Simulation summary

Task: estimate the HISS result for Zr₃Pd₄Sb₄ [No. 121].
Answer: theoretical band gap by HISS 0.94 eV and theoretical excess of the least direct gap over the band gap by HISS 0.45 eV